First-principles data

When CsK2Sc9Te12 in C2/m, No. 12 is calculated with r²SCAN+rVV10, the density is 5.06 g/cm³, the formation energy with respect to competing phases is 7 meV atom⁻¹, the cohesive energy Ec is 4.36 eV atom⁻¹ and the DOS at EF is 0.36 per eV per atom.

When CuInMo3I8 in P-1, No. 2 is calculated with r²SCAN+rVV10, the density is 5.75 g/cm³, the formation energy with respect to competing phases is 83 meV atom⁻¹ and the cohesive energy Ec is 3.16 eV atom⁻¹.

We ran PBE0 on NaCa6GdF16 in P-6m2, No. 187 and found that its density is 3.95 g/cm³ and its formation energy with respect to competing phases is 196 meV atom⁻¹.

When AlBO3 in C2/c, No. 15 is calculated with r²SCAN+rVV10, the density is 3.83 g/cm³, the formation energy with respect to competing phases is 51 meV atom⁻¹ and the cohesive energy Ec is 6.66 eV atom⁻¹.